bare W(110), one impact of a neutral 5 eV Cl atom, incident along the normal, on a line that passes 0.87 Å from W at the top and 0.84 Å from W 2.1 Å below the top, slab at 0 K, depths below the host's highest atom, negative above it by r²SCAN molecular dynamics (remark: the total energy wasn't well conserved; one trajectory, not a mean) => kinetic energy (KE) of the bombarding particle after 1.3 fs 6.72 eV, kinetic energy (KE) of the bombarding particle after 11.4 fs 7.72 eV, kinetic energy (KE) of the bombarding particle after 20.9 fs 8.42 eV, kinetic energy (KE) of the bombarding particle after 32.9 fs 2.75 eV, kinetic energy (KE) of the bombarding particle after 34.9 fs 2.09 eV, kinetic energy (KE) of the bombarding particle after 46.4 fs 5.69 eV
anatase TiO$_2$(001) hydroxylated to 4.7 terminal OH groups/nm², C atom (in C9H24N3Ti; bonded to 2 H, N and C; one of 3 alike) of the adsorbed product of the step O-H* + Ti(NEtMe)4 → O-Ti(NEtMe)3* + HNEtMe, adsorbed at an areal density of 0.78/nm² by r²SCAN on r²SCAN+rVV10 geometries (remark: the real surface's full reconstruction is left out; the product may have lower forms) => Bader charge on C in the ground state 0.44 e, Bader charge on C in the core-hole state, including the charge of the hole -0.74 e, Bader electrons gained by the adsorbate upon core-hole creation (overestimates the charge transfer) 0.09, highest minus lowest initial-state C 1s core-level shift (CLS) among like atoms 0.06 eV
OH/H-terminated GaAs(110) (OH on every top Ga, H on every top As), etch step *Ga + *AsH + HCl(g) + H2O(g) → *Ga-Cl + *AsH-H + H2O(g) (HCl splitting its H-Cl bond over Ga and AsH, with H2O as the proton's relay), 1.35 nm^2 surface supercell by r²SCAN+rVV10 (remark: not checked against measurements; the surface is metastable, as it has a lower form) => E$_{ads}$ of both molecules together before reaction (negative if bound) -1.18 eV, energy of the separated products relative to the separated reactants -0.19 eV
reaction CH3* → CH2* + H* on Ru/Si-terminated CsCl-type RuSi(110) precovered with 8.2 CH3 per nm², cell cross-section 0.97 nm^2 by RPBE//rev-vdW-DF2 (remark: the surface itself rearranges; the layer rearranges into a higher form than its reference, and a lower one may exist) => activation energy from the adsorbed reactant 0.46 eV, reverse activation energy relative to the separately adsorbed products 0.46 eV, coverage-induced shift of the transition-state energy from its clean-surface value, both relative to the gas phase 0.81 eV
interstitial O near the interface of Al2O3 on As-terminated In0.5Ga0.5As(001), 0.4 Å into the In0.5Ga0.5As from interface 1, the upper As-terminated (001) face of In0.5Ga0.5As against Al2O3, bonded to 3 Al at charge 0, bonded to 3 Al at charge -2 by DFT-r2SCAN (remark: one site in one model; one charge is only metastable; the glass itself may hold the carrier; the defect moves or rebonds away from this site; its depth differs with its charge; the same calculation in HSE06 missed its lab check) => -1/-2 CTL relative to the In$_{0.5}$Ga$_{0.5}$As VBM 0.30 eV
fluorinated bixbyite Y$_2$O$_3$(111) (F: 9.3 nm⁻²), etch step *YF3 + HF(g) → *YF3-F + H (on 1 O), where F is shared with Y (HF splitting its H-F bond), supercell cross-section 1.94 nm² by rev-vdW-DF2//r²SCAN+rVV10 (remark: not checked against measurements; an adsorbed atom ends beneath the surface; the surface has many forms, and lower ones may exist) => energy of the same dissociation from the separated reactants to its lowest product found, which may be bonded otherwise than in the equation -0.56 eV
a single Au adatom at a close-packed step of Ag(100) by r²SCAN+rVV10 (remark: this method missed its lab check on metal adatoms) => E$_{ads}$(step foot) relative to the gas-phase atom (negative = exothermic) -3.754 eV
amorphous In-Ga oxide (In:Ga = 2:1), O atom (bonded to 4 In; 3.16 Å from the defect) at an O vacancy holding two H (charge +2; as one H on metal and a hydroxyl; the missing O was bonded to 4 In; nearest metals In at 2.1 Å, In at 2.2 Å, In at 2.5 Å, In at 2.6 Å and Ga at 3.6 Å) by DFT-r2SCAN (remark: such values missed their lab check; a learned potential made the glass) => ¹⁷O C_Q 2.91 MHz, quadrupole asymmetry parameter η 0.86
am-HfO$_2$ with a surface OH concentration of 6.7 per nm², surface O atom (bonded to 2 Hf, and to Al of the adsorbate; 1.4 Å below the adsorbate-free surface's top heavy atom) beside the adsorbed product of the step O-AlMe2* + H2O → O-AlMe(OH)* + CH4 (earlier: AlMe3 monomer binds at O-H and loses Me as CH4), adsorbed at an areal density of 0.84/nm² by r²SCAN+rVV10 (remark: one small patch, and a learned potential made the glass; the product may have lower forms) => smallest bonded O–Hf distance 2.06 Å, distance from O to its farthest bonded Hf neighbor 2.20 Å, substrate–adsorbate bond distance d(O–Al) 1.79 Å
Si nitride Si-N scission by H$_3$PO$_4$ (Si(NH$_2$)$_2$(OH)-NHSiH$_3$ cluster, aqueous phase), extra explicit waters: 2, etchant: 1 M, mechanism: associative by LC-ωPBE-D3(BJ)/SMD//B3LYP-D4 (remark: this method missed its lab check; the change with temperature is unreliable; probably overstates the barrier, as another protonated group would leave first; another path, with a much lower barrier, may be taken instead; ωB97M-V's Si-N barriers are far below those from measured etch rates) => lg(k/s⁻¹) per bond from Eyring theory at 80 °C and c(etchant) = 1 mol/L 7.0, lg(k/s⁻¹) per bond from Eyring theory at 160 °C and c(etchant) = 1 mol/L 8.0
a free-standing (100) film of 6 cation layers cut from polar orthorhombic (Pca21) ZrO2, polar axis c, 1×2 cell, bare, doped with 1 Al for Zr and 1 F for O per 51 Å² cell, dopants in the middle layers by r²SCAN+rVV10 (remark: not checked against measurements; the doped film is only metastable) => average ECN of Al 5.9, average bond length around aluminum 1.927 Å, ⟨q$_{Bader}$⟩ of Al 2.53 e, mean F–cation coordination number 2, average bond length around fluorine 2.150 Å, ⟨q$_{Bader}$⟩ of F -0.87 e
amorphous multicomponent oxide with In, Ga and Zn cations in a mole ratio of 1:4:1, O atom (bonded to 1 In and 2 Ga; 3.57 Å from the defect) at an O vacancy (charge 0; the missing O was bonded to 1 In and 2 Ga; nearest metals Ga at 1.3 Å, In at 1.9 Å, Ga at 2.0 Å, Zn at 3.3 Å and Ga at 3.4 Å) by DFT-r2SCAN (remark: such values missed their lab check; a learned potential made the glass) => ¹⁷O C_Q 5.22 MHz, quadrupole asymmetry parameter η 0.23
Nb segregant at the N-terminated Mo(110)/WC-type TaN(0001) coincidence interface, one impurity atom per 1.05 nm², near-coincidence match of 15:14 surface cells, in-plane rotation 0.4°, misfit accommodated by straining TaN 1.4% and -0.7% by RPBE (remark: not checked against measurements; an idealized interface, with no sites tried inside the TaN) => segregation energy at the most stable site, relative to a substitutional site in bulk Mo (negative = favorable segregation) -0.59 eV
θ-Al2O3 (C2/m), Hf on Al's site next to N on O's site, charge -1, spin 1/2, on the Al site with 6 O at a mean 1.93 Å and the O site with 4 Al at a mean 1.93 Å, about Cs symmetry, nucleus: Al with 6 O at 1.80 to 1.97 Å, 3.06 Å from the atom with the most spin, mean of 2 alike by r²SCAN on HSE06 geometries => ²⁷Al nuclear quadrupole coupling constant (NQCC) -4.64 MHz, net unpaired spin inside the atomic Voronoi polyhedron 0.010 electrons
In-Y co-doped h-BN-like AlN (4.17% In, 4.17% Y of cation sites), constrained to be planar, unstressed, disorder represented by a single Al$_{44}$In$_2$Y$_2$N$_{48}$ quasirandom cell by DFT-PBEsol (remark: not checked against measurements) => ΔE relative to wurtzite 202.3 meV per formula unit
V_O near the interfaces of SiO$_2$ on polar-terminated Al$_{0.25}$Ga$_{0.75}$N, 1.8 Å into amorphous SiO$_2$ from interface 2 (N face, (000$\bar{1}$), of Al$_{0.25}$Ga$_{0.75}$N against SiO$_2$), site bonded to 1 Ga + 1 Si by DFT-HSE06 (remark: one site in one model; shallow levels aren't counted; the defect moves or rebonds away from this site) => stable charge state q at E$_F$ = E$_V$ (Al$_{0.25}$Ga$_{0.75}$N) 2 e, lowest-energy charge state with the Fermi level at the Al$_{0.25}$Ga$_{0.75}$N CBM 0.00 e
zinc-blende indium monoarsenide (F$\bar{4}$3m, cubic), nickel substituting for indium (Ni$_{In}$), neutral defect with 3 unpaired electrons, concentration 1 × 10²⁰ cm⁻³ by r²SCAN + T-matrix and Boltzmann transport (remark: this method missed its lab check; leaves out scattering by the defect's spin or reorientation; the change in the bonds probably reaches beyond the atoms calculated; the host's gap nearly or wholly closes in this functional) => lattice thermal conductivity κ$_L$ at 200 K 24.5 W/(m·K), lattice thermal conductivity κ$_L$ at 400 K 12.8 W/(m·K), lattice thermal conductivity κ$_L$ at 600 K 8.36 W/(m·K)
amorphous oxide of In and Ga in the atomic ratio 3:1, Ga atom (bonded to 4 O at 1.82 to 1.90 Å), pristine structure from quench run 7 by LAK on r²SCAN geometries (remark: such values missed their lab check; a learned potential made the glass) => C_Q (e²qQ/h) of ⁷¹Ga 14.6 MHz
reaction Ru(cymene)(chd)* → Ru(chd)* + cymene* on Ru(0001) precovered with 3.8 NH per nm², 1.59 nm² cell, chd: 1,3-cyclohexadiene, cymene: p-cymene by RPBE//rev-vdW-DF2 (remark: DFT didn't follow the whole path; the saddle is mainly another motion than the bond's breaking; the reactant is unbound in this method, so this means little) => activation energy from the adsorbed reactant 2.45 eV
O vacancy with 2 added H atoms near the amorphous Hf$_{0.5}$Zr$_{0.5}$O$_2$/amorphous SiO$_2$ interface, distance from interface 1 into the amorphous Hf$_{0.5}$Zr$_{0.5}$O$_2$: 1.2 Å by DFT-r2SCAN (remark: one site in one model; a nearby site is lower; a lower state of another sort isn't counted; a lower structure may be missing; the passivant doesn't stay bonded at the defect; its depth differs with its charge; not checked against measurements) => binding energy, positive = bound, referenced to 2 separate H interstitial atoms 4.5 Å into the amorphous Hf$_{0.5}$Zr$_{0.5}$O$_2$, at E$_F$ = E$_V$(a-Hf$_{0.5}$Zr$_{0.5}$O$_2$) -1.71 eV
bare NiAl(110), ordered monolayer of the thiol C11H24OS (R-SH → RS* + ½ H2, R = 11-hydroxyundecyl), 4.33 molecules per nm², 1 per cell by rev-vdW-DF2 (remark: this kind of calculation missed its lab check; such tilts were far too large) => chain tilt angle from the surface normal 44 degrees
wurtzite gallium mononitride, nitrogen–germanium complex (N$_{i}$–Ge$_{Ga}$), charge +1, C1 but nearly Cs symmetry, local vibrational mode: the 4th highest of 4, in a phonon gap by DFT-r2SCAN (remark: its lab check passed, but had no case like this) => harmonic vibrational frequency 459 cm⁻¹, harmonic vibrational frequency with the defect's ¹⁴N replaced by ¹⁵N 453 cm⁻¹, ω$_{harm}$ (¹⁴N → ¹⁵N at an N 1.34 Å from the defect N) 453 cm⁻¹
the reaction Si2H6* → SiH3SiH2* + H* on Si-terminated tetragonal MoSi2(112) precovered with 1.8 C6H6 per nm², 1.65 nm² cell by optB88-vdW//rev-vdW-DF2 (remark: the same calculation in rev-vdW-DF2 missed its lab check on clean surfaces' barriers; DFT didn't follow the whole path) => activation energy from the adsorbed reactant 0.45 eV, apparent activation barrier, referenced to the gas-phase reactant -0.18 eV
the reaction Mo(Cp)* → Mo(cyclo[CCHCHCHCH])* + H* on Si-terminated Mo5Si3(110) by r²SCAN+rVV10//rev-vdW-DF2 (remark: this method puts whole depositions too far uphill) => reaction energy with each species adsorbed separately 0.58 eV